Calculated properties

NbMoN₂ (niobium molybdenum nitride) [#194] by PET-MAD-S 1.6 (machine-learned potential) => shear modulus (Hill average) 187.7 GPa, Young's modulus (Hill average) 457.1 GPa, elastic constant C11 447.1 GPa, elastic constant C12 158.6 GPa, elastic constant C13 153.3 GPa, elastic constant C33 627.2 GPa
La-Cu-Ga compound La₂Cu₃Ga₆ [#189] by PET-OMat-S (machine-learned potential) => shear modulus (Hill average) 32.94 GPa, Young's modulus (Hill average) 85.72 GPa, elastic constant C11 124.3 GPa, elastic constant C12 51.14 GPa, elastic constant C13 50.62 GPa, elastic constant C33 97.56 GPa
Mg-Ru-Al-In compound Mg₄Ru₂AlIn [#12] by PET-OMat-S (machine-learned potential) => shear modulus (Hill average) 30.36 GPa, Young's modulus (Hill average) 80.80 GPa, highest zone-centre vibration of the computed cell 335.1 cm⁻¹, energy of mixing from Mg2RuIn and Mg2RuAl in the P63/mmc structure 0.929 meV/atom, Poisson's ratio (Hill average) 0.331, longitudinal speed of sound in a polycrystal 4.959 km/s
K₄Li₂AlGaP₄ [#23] by PET-OMAD-S (machine-learned potential) => shear modulus (Hill average) 20.42 GPa, Young's modulus (Hill average) 49.62 GPa, highest zone-centre vibration of the computed cell 385.9 cm⁻¹, energy of mixing from K2LiAlP2 and K2LiGaP2 in the Ibam structure 0.408 meV/atom, Poisson's ratio (Hill average) 0.215, longitudinal speed of sound in a polycrystal 4.843 km/s
HfIrCoAl [I-4m2] by SevenNet-0 (machine-learned potential) => shear modulus (Hill average) 9.49 GPa, Young's modulus (Hill average) 28.00 GPa, elastic constant C11 201.3 GPa, elastic constant C12 182.6 GPa, elastic constant C44 9.59 GPa, Poisson's ratio (Hill average) 0.475
Sr2GeAsSb [P-1] by PET-OMat-S (machine-learned potential) => shear modulus (Hill average) 9.36 GPa, Young's modulus (Hill average) 25.30 GPa, Poisson's ratio (Hill average) 0.352, longitudinal speed of sound in a polycrystal 3.007 km/s, transverse speed of sound in a polycrystal 1.437 km/s, elastic Debye temperature 150.7 K
Re₄FeSi₃ (rhenium iron silicide) [#140] by MACE-MPA-0 (machine-learned potential) => shear modulus (Hill average) 100.7 GPa, Young's modulus (Hill average) 274.3 GPa, elastic constant C11 512.2 GPa, elastic constant C12 300.8 GPa, elastic constant C13 224.8 GPa, elastic constant C33 468.5 GPa
Ti2Fe3As2 [R3m] by DFT (PBEsol) => shear modulus (Hill average) 108.5 GPa, Young's modulus (Hill average) 277.6 GPa, elastic constant C11 363.3 GPa, elastic constant C12 135.4 GPa
strontium metaniobate (SrNb₂O₆) [#12] by DFT (PBEsol) => shear modulus (Hill average) 46.12 GPa, Young's modulus (Hill average) 119.2 GPa, highest zone-centre vibration of the computed cell 846.6 cm⁻¹, Poisson's ratio (Hill average) 0.292, longitudinal speed of sound in a polycrystal 5.790 km/s, transverse speed of sound in a polycrystal 3.138 km/s
Mn-Fe-Co compound Mn₂Fe₂Co [#160] by MEAM (force field) => shear modulus (Hill average) 47.78 GPa, Young's modulus (Hill average) 130.7 GPa, elastic constant C11 249.4 GPa, elastic constant C12 129.2 GPa, elastic constant C13 114.1 GPa, elastic constant C33 270.2 GPa
Sc₂TaB₂ (scandium tantalum boride) [#15] by PET-OMat-S (machine-learned potential) => shear modulus (Hill average) 60.01 GPa, Young's modulus (Hill average) 149.7 GPa, highest zone-centre vibration of the computed cell 599.4 cm⁻¹, Poisson's ratio (Hill average) 0.248, longitudinal speed of sound in a polycrystal 5.491 km/s, transverse speed of sound in a polycrystal 3.180 km/s
Ti₄Nb₃C₃N₄ [#107] by MACE-MPA-0 (machine-learned potential) => shear modulus (Hill average) 161.9 GPa, Young's modulus (Hill average) 407.6 GPa, elastic constant C11 519.3 GPa, elastic constant C12 237.5 GPa, elastic constant C13 139.6 GPa, elastic constant C33 479.4 GPa
Au₂SiTe₄ [#121] by PET-OMat-S (machine-learned potential) => shear modulus (Hill average) 6.05 GPa, Young's modulus (Hill average) 16.91 GPa, elastic constant C11 30.17 GPa, elastic constant C12 21.73 GPa, elastic constant C13 27.94 GPa, elastic constant C33 45.03 GPa
In₄AlN₂As₃ [#160] by PET-OMat-S (machine-learned potential) => shear modulus (Hill average) 26.12 GPa, Young's modulus (Hill average) 69.21 GPa, elastic constant C11 99.65 GPa, elastic constant C12 42.94 GPa, elastic constant C13 44.60 GPa, elastic constant C33 134.1 GPa
Ge₂N₂S [#36] by SevenNet-0 (machine-learned potential) => shear modulus (Hill average) 38.93 GPa, Young's modulus (Hill average) 96.78 GPa, highest zone-centre vibration of the computed cell 750.0 cm⁻¹, Poisson's ratio (Hill average) 0.243, longitudinal speed of sound in a polycrystal 5.209 km/s, transverse speed of sound in a polycrystal 3.035 km/s
BaPdAg2 [R-3m] by PET-MAD-S 1.6 (machine-learned potential) => shear modulus (Hill average) 18.58 GPa, Young's modulus (Hill average) 49.60 GPa, elastic constant C11 115.5 GPa, elastic constant C12 50.93 GPa, elastic constant C13 15.21 GPa, elastic constant C33 77.55 GPa
Ru-Pt-Ag-Cu compound Ru₃Pt₃Ag₄Cu₄ [#2] by SevenNet-l3i5 (machine-learned potential) => shear modulus (Hill average) 39.27 GPa, Young's modulus (Hill average) 108.4 GPa, highest zone-centre vibration of the computed cell 223.7 cm⁻¹, energy of mixing from Pt3Ag2Cu2 and Ru3Ag2Cu2 in the C2/m structure 7.154 meV/atom, Poisson's ratio (Hill average) 0.380, longitudinal speed of sound in a polycrystal 4.052 km/s
Nb₃Si₅C₈ [#156] by PET-OMAD-S (machine-learned potential) => shear modulus (Hill average) 75.06 GPa, Young's modulus (Hill average) 199.9 GPa, elastic constant C11 342.3 GPa, elastic constant C12 89.79 GPa, elastic constant C13 142.8 GPa, elastic constant C33 353.8 GPa
Sc-Rh-Cu-Zn compound Sc₄Rh₂CuZn [#166] by MACE-MPA-0 (machine-learned potential) => shear modulus (Hill average) 37.55 GPa, Young's modulus (Hill average) 99.87 GPa, elastic constant C11 148.4 GPa, elastic constant C12 73.21 GPa, elastic constant C13 71.88 GPa, elastic constant C33 149.3 GPa
Sn₂TeSe₆ [#12] by rVV10 => shear modulus (Hill average) 15.89 GPa, Young's modulus (Hill average) 40.92 GPa, Poisson's ratio (Hill average) 0.287
Bi₂Sb₄Se₉ [#2] by PET-OMat-S+D3(BJ) (machine-learned potential) => shear modulus (Hill average) 19.61 GPa, Young's modulus (Hill average) 50.09 GPa, highest zone-centre vibration of the computed cell 199.3 cm⁻¹, energy of mixing from Bi2Se3 and Sb2Se3 in the R-3m structure -2.553 meV/atom, Poisson's ratio (Hill average) 0.277
CuGa₃Ge (copper gallium germanide) [#152] by PET-OMat-S (machine-learned potential) => shear modulus (Hill average) 18.95 GPa, Young's modulus (Hill average) 51.48 GPa, elastic constant C11 84.55 GPa, elastic constant C12 39.22 GPa, elastic constant C13 52.70 GPa, elastic constant C33 92.43 GPa
Ba₃In₂As₄ (barium indium arsenide) [#12] by SevenNet-0 (machine-learned potential) => shear modulus (Hill average) 7.94 GPa, Young's modulus (Hill average) 21.62 GPa, Poisson's ratio (Hill average) 0.362, longitudinal speed of sound in a polycrystal 2.612 km/s, transverse speed of sound in a polycrystal 1.216 km/s, elastic Debye temperature 128.0 K
stannite-type silver zinc tin sulfide by r2SCAN meta-GGA => shear modulus (Hill average) 17.96 GPa, Young's modulus (Hill average) 49.13 GPa, elastic constant C11 72.20 GPa, elastic constant C12 55.39 GPa, elastic constant C13 54.34 GPa, elastic constant C33 86.88 GPa
BaAl₄O₇ (barium aluminum oxide) [#31] by DFT (PBEsol) => shear modulus (Hill average) 34.96 GPa, Young's modulus (Hill average) 80.13 GPa, median energy of the optical transitions 10.72 eV, Poisson's ratio (Hill average) 0.146
Ra₂PbTeO₆ [#225] by PET-MAD-S 1.6 (machine-learned potential) => shear modulus (Hill average) 34.97 GPa, Young's modulus (Hill average) 94.60 GPa, elastic constant C11 186.0 GPa, elastic constant C12 67.52 GPa, elastic constant C44 24.21 GPa, Poisson's ratio (Hill average) 0.353
Hf₂SiGeO₈ [#119] by SevenNet-0 (machine-learned potential) => shear modulus (Hill average) 89.43 GPa, Young's modulus (Hill average) 234.3 GPa, elastic constant C11 365.7 GPa, elastic constant C12 84.06 GPa, elastic constant C13 133.9 GPa, elastic constant C33 434.6 GPa
Sr-Mg-Pd-Ag compound SrMgPdAg [#160] by SevenNet-l3i5 (machine-learned potential) => shear modulus (Hill average) 16.31 GPa, Young's modulus (Hill average) 42.28 GPa, elastic constant C11 67.09 GPa, elastic constant C12 30.30 GPa, elastic constant C13 16.18 GPa, elastic constant C33 56.08 GPa
LaYNi2O5 [Pm] by HSE06 hybrid DFT => shear modulus (Hill average) 60.23 GPa, Young's modulus (Hill average) 159.4 GPa, energy of mixing from La2Ni2O5 and Y2Ni2O5 in the P42/m structure 12.50 meV/atom, Poisson's ratio (Hill average) 0.324, longitudinal speed of sound in a polycrystal 6.005 km/s, transverse speed of sound in a polycrystal 3.066 km/s
WSiGe [#38] by PET-OMAD-S (machine-learned potential) => shear modulus (Hill average) 96.17 GPa, Young's modulus (Hill average) 247.6 GPa, highest zone-centre vibration of the computed cell 342.8 cm⁻¹, Poisson's ratio (Hill average) 0.287, longitudinal speed of sound in a polycrystal 5.417 km/s, transverse speed of sound in a polycrystal 2.960 km/s
HgZn₂SSe₂ [#1] by Stillinger-Weber (force field) => shear modulus (Hill average) 27.14 GPa, Young's modulus (Hill average) 72.04 GPa, Poisson's ratio (Hill average) 0.327, longitudinal speed of sound in a polycrystal 4.145 km/s, transverse speed of sound in a polycrystal 2.101 km/s, elastic Debye temperature 244.9 K
Co-Ga-Al compound Co₃Ga₂Al [#123] by PET-OMat-S (machine-learned potential) => shear modulus (Hill average) 71.77 GPa, Young's modulus (Hill average) 189.1 GPa, elastic constant C11 217.5 GPa, elastic constant C12 150.8 GPa, elastic constant C13 147.4 GPa, elastic constant C33 223.7 GPa